First-principles data

* CCHCHCCHC adsorbed on Ru(0001) precovered with 9.8 O per nm², 1.02 nm² cell: RPBE//rev-vdW-DF2 (remark: the same calculation in rev-vdW-DF2 missed its lab check on clean surfaces) formation energy (against CH4(g) and H2(g)) 10.00 eV, change in adsorption energy from the clean surface (positive if weaker) 2.57 eV